NbBe3 (R-3m) by r2SCAN → V/N 10.5 A^3/atom
ordered MoI0.5Br0.5Cl2 (Amm2) by r2SCAN+U+rVV10 → V/N 28.8 A^3/atom
promethium oxide (Pm2O3) (R-3c) by r2SCAN → V/N 16.2 A^3/atom
MgTa2S4 (Pnnm) by r2SCAN → V/N 18.0 A^3/atom
CaMo6Se2S6 (R-3) by r2SCAN → V/N 19.4 A^3/atom
BaAg2PbS3 (P2/m) by HSE06 → V/N 25.1 A^3/atom
indium zirconium bromide (In2ZrBr6) (P-31c), nonmagnetic calculation by r2SCAN+rVV10 → V/N 35.4 A^3/atom
strontium manganese oxide (SrMn2O8) (Fddd) by r2SCAN+U → V/N 15.1 A^3/atom